First-principles data

We ran HSE06 on r2SCAN geometries on a Ga atom (neighbours O at 1.76, 1.77 and 1.80 Å; nearest metal Ga at 2.94 Å; 2.39 Å from the defect) at an O vacancy (charge +2; the missing O was bonded to 1 In, 1 Ga and 2 Zn; nearest metals Ga at 2.4 Å, In at 2.5 Å, Zn at 2.5 Å, Zn at 2.8 Å and Ga at 3.2 Å) in amorphous InGaZnO4 of low density (5.53 g/cm³) (remark: such values missed their lab check; a learned potential made the glass) and found that its quadrupole coupling C_Q of ⁷¹Ga is 66.1 MHz and its field-gradient asymmetry η is 0.20.